Simulation summary

We ran ωB97M-V//ωB97X-D3(BJ) on the gas-phase reaction WCl5 + Si(CH3)(OSiH3)3 → W(CH3)Cl4 + SiCl(OSiH3)3 (second reactant: a molecular model of a methyl; surface modeled: a low-k organosilicate) (remark: not checked against measurements; strong spin-orbit coupling is left out) and found that its Gibbs free energy of reaction at 100 °C and 1 bar is -10.6 kJ/mol, its Gibbs free energy of reaction at 200 °C and 1 bar is -12.5 kJ/mol, its Gibbs free energy of reaction at 300 °C and 1 bar is -14.2 kJ/mol and its Gibbs free energy of reaction at 400 °C and 1 bar is -16.0 kJ/mol.